DFT results

We ran r2SCAN on an O atom (neighbours Zn at 1.95 Å (which has 4 O), Zn at 1.95 Å (4 O), Zn at 2.02 Å (4 O), Zn at 2.04 Å (4 O); 3.45 Å from the defect) at an O vacancy (charge 0; the missing O was bonded to 1 In, 1 Ga and 1 Zn; nearest metals Zn at 1.4 Å, Ga at 1.7 Å, In at 1.9 Å, Zn at 2.8 Å and Zn at 3.4 Å) in InGaZnO4 in a low-density amorphous state at 5.53 g/cm³ (remark: not checked against measurements; a learned potential made the glass; with the core hole its sign may differ) and found that its O 1s binding energy shift without final-state effects, relative to the O average in the defect-free film is 0.16 eV and its initial-state chemical shift of the O 1s XPS binding energy from the same atom's defect-free value is -0.22 eV.